First-principles data

GGA-PBEsol gives a neutral S vacancy (V_S) in ordered Na0.5Li0.5HS in C2 (supercell size: 24 atoms, reference: pure elements) an E_form of 2.25 eV.
r²SCAN predicts that V3Co4Ga in Fmmm has a density of 8.001 g/cm³, an average nearest-neighbour interatomic distance of 2.456 Å and a mean nearest-neighbour (NN) distance of vanadium for a coordination number of 8 of 2.489 Å.